First-principles data

HSE06 hybrid DFT run on baddeleyite-type HfO2, C_{i} center, total magnetic moment 1 μB for q = -1 and 0 μB for q = -2, metastable configuration at q = -1 (remark: one charge is never the lowest (negative U); such values missed their lab check) finished: emission linewidth at 0 K for electron capture by the -1 charge state = 0.51 eV